At the RPBE//rev-vdW-DF2 level, RhH(CO)4 adsorbed on Rh(111) precovered with 7.9 O per nm² (1.01 nm² cell) (remark: the same calculation in rev-vdW-DF2 missed its lab check on clean surfaces; a ligand is bound by another atom than usual; the layer rearranges into a higher form than its reference, and a lower one may exist; an adsorbed state may be short-lived; it may split as it lands; a bond is so stretched that an adsorbate may be little more than its pieces; the search may have missed a lower arrangement of the layer; it binds differently on the clean surface) shows a change in adsorption energy from the clean surface (positive if weaker) of 2.39 eV.
At the r2SCAN on r2SCAN+rVV10 geometries level, a free-standing (100) film of 6 cation layers cut from polar orthorhombic (Pca21) ZrO2 (polar axis c, 1×2 cell, bare, doped with 1 Ca for Zr and 1 O vacancy per 51 Å² cell, dopants in the outermost cation layer) (remark: the same calculation in r2SCAN+rVV10 missed its lab check; the doped film is only metastable; the doped film is only metastable with the dopants in the middle; includes a rearrangement of a face with the dopants in the middle) shows a segregation energy from the film's middle (negative if favorable) of -1.123 eV per Ca.
According to r2SCAN+rVV10, a gain peak (mostly the Ge-H stretch of GeH bonded to three Ge) in the infrared difference spectrum (after less before, reacting groups only, field normal to the surface, 20 cm-1 line width) of the step PH3(g) → PH2* + H* (at the two atoms of one dimer (bare Ge and bare Ge)) on clean Ge(001)-2×1 (2.6 nm² cell) (remark: not checked against measurements; the product may have lower forms) has an infrared intensity gained (per cell, as that of one line of the same height) of 21 km/mol.
According to r²SCAN, the point defect Mn_Al in wurtzite AlN (spin-polarized, total moment 4 μB at charge state 0 and 5 μB at charge state -1) (remark: such values missed their lab check) has a relaxation energy (charge 0, from the geometry of charge -1) of 0.75 eV, a Huang Rhys factor (charge 0, from the geometry of charge -1) of 11, an effective phonon energy (charge 0, along the 0/-1 configuration coordinate) of 62 meV, a relaxation energy (charge -1, from the geometry of charge 0) of 0.79 eV, a Huang Rhys factor (charge -1, from the geometry of charge 0) of 12 and an effective phonon energy (charge -1, along the 0/-1 configuration coordinate) of 60 meV.
According to r2SCAN+rVV10, a bilayer of GaSe-type GaInSe2 (Se-In-Ga-Se from the bottom) on ZrSe2 sliding from AbC AccA to AbC BaaB stacking (sites lettered from the bottom, anions in capitals, strained to a common lattice) (remark: not checked against measurements; the shear stress is rough) has a peak interlayer shear stress (out of AbC AccA stacking) of 328 MPa.
At the r2SCAN+rVV10 level, the reaction W-O + H2O → W-OH + H-O of one molecule with one W-O bond in amorphous WO3 network (transition state for attack on a representative 1.94 Å W–O bond, attacked W coordinated by 6 O, leaving O by 2 W at 121° to that bond) (remark: a learned potential made the glass; its cells are open ones, with large voids; the highest of 2 saddles; a higher saddle may lie on the way) shows a Bader charge of the attacked W of 3.00 e, a Bader charge of the leaving O of -0.96 e, a Bader charge of the molecule's O of -1.27 e and a Bader charge of the transferred H of 0.69 e.
According to r2SCAN+rVV10//rev-vdW-DF2, the decomposition of surface-bound IrF6 to surface-bound IrF5 and F on Ir(111) with 15.5 coadsorbed Zn atoms per nm² (supercell area of 1.03 nm²) (remark: the same calculation in rev-vdW-DF2 missed its lab check on clean surfaces' barriers) has an activation barrier from the adsorbed reactant of 0.22 eV and an energy of the transition state relative to the gas-phase reactant of -4.21 eV.
According to r²SCAN, one impact of a neutral 25 eV Ar atom on Cl-covered GaN(0001), θ = 0.75 per top Ga atom (perpendicular incidence, path 1.42 Å from Cl lying 1.8 Å above the top and 0.16 Å from Ga lying 0.1 Å below the top, slab temperature 0 K) (remark: not checked against measurements; one trajectory, not a mean; too near zero to tell its sign) has a lasting energy change (of the relaxed slab and whatever left it, at rest, over the untouched slab and the free projectile) of 0.08 eV.
According to harmonic transition-state theory on optB88-vdW//rev-vdW-DF2, the reaction SiN(C(CH3)(NCH(CH3)2))(CH(CH3)2)* → iPr-amd* + Si* on Co/Si-terminated CoSi2(110) (iPr-amd: N,N'-diisopropylacetamidinate) (remark: the same calculation in rev-vdW-DF2 missed its lab check on barriers) has a log10 of the forward rate constant in s⁻¹ (200 °C) of 3.3, a log10 of the forward rate constant in s⁻¹ (300 °C) of 5.0, a log10 of the forward rate constant in s⁻¹ (400 °C) of 6.2 and a log10 of the backward rate constant in s⁻¹ (300 °C, per site at unit coverages) of 6.9.
At the ωB97M-V/C-PCM//B3LYP-D4 level, rupture of the Hf-O bond in Hf(OH)3-OTi(OH)3, a doped or mixed HfO2 cluster model, by H3PO4 (aq) (3 additional explicit water molecules, 1 M etchant, pathway in which the metal first binds the incoming group) (remark: this method missed its lab check; includes the metal's uptake of water; the metal may hold too few waters; forms with a further bridge, which can be much lower, were left out) shows a Gibbs energy of the first transition state relative to the separated reactants (Hf-O forms, 25 °C) of -74.1 kJ/mol, a Gibbs energy of the second transition state relative to the separated reactants (H transfer, 25 °C) of -80.8 kJ/mol, a Gibbs energy of the second intermediate relative to the separated reactants (with the bond whole and a new group other than water on the metal, 25 °C) of -113.2 kJ/mol and a Gibbs energy of the third transition state relative to the separated reactants (Hf-O breaks, 25 °C) of -51.3 kJ/mol.
According to r2SCAN ΔSCF on r2SCAN+rVV10 geometries, a surface Ru atom (bonded to 9 Ru, and to O of the adsorbate; 0.1 Å above the adsorbate-free surface's top heavy atom) beside intact adsorbed Hf(MeCp)2Me(OMe) on bare Ru(0001) (coverage 0.63 per nm²) (remark: its lab check passed, but had no case like this; partly dissociated, with a bond stretched by over 18%; at best metastable, as a reacted form is lower) has a core-level Ru 3d5/2 binding energy (from the Fermi level, calibrated to one measured line) of 279.82 eV, a core-level Ru 3d5/2 binding-energy shift (relative to the substrate's own line) of -0.18 eV, an initial-state part of the Ru 3d5/2 shift (relative to the substrate's own line) of -0.15 eV and a final-state (screening) part of the Ru 3d5/2 shift (relative to the substrate's own line) of -0.03 eV.
At the r²SCAN level, P trapped at a vacancy of N in HfN (Fm-3m) (P next to 6 Hf) shows a vibrational energy ħω of P in the fixed host (lowest of three modes) of 61 meV, a vibrational energy ħω of P in the fixed host (middle of three modes) of 61 meV and a vibrational energy ħω of P in the fixed host (highest of three modes) of 61 meV.